{"formula": "antiperovskite BiSr₃N", "case": "interstitial Bi", "xc": "HSE06 hybrid DFT", "transition level (+1/-1) above E_v [eV]": 0.16, "transition level (+1/-1) below E_c [eV]": 0.76}
{"formula": "hexagonal antiperovskite Ba₃SbN", "sg": "P6₃/mmc", "case": "interstitial Sb", "xc": "r2SCAN+rVV10 with HSE06 band edges", "double donor level (+2/+1) above E_v [eV]": 0.08}
{"formula": "BiAgF₄", "sg": "P4/mmm", "case": "S-for-F substitution", "xc": "HSE06 hybrid DFT", "donor level (+1/0) above E_v [eV]": 1.04}
{"formula": "ScAgS₂", "sg": "P3̄m1", "case": "Mn-for-Sc substitution", "xc": "r2SCAN with HSE06 band edges", "acceptor level (0/-1) above E_v [eV]": 0.74, "acceptor level (0/-1) below E_c [eV]": 1.19}